DFT results

Compound & Space group & Theory & Calculated E$_{g}$ (direct) [eV] \\
\hline
Cs$_{3}$RbMn$_{2}$Cl$_{8}$ & P$\bar{3}$m1, trigonal & hybrid DFT (HSE06) & 5.31 \\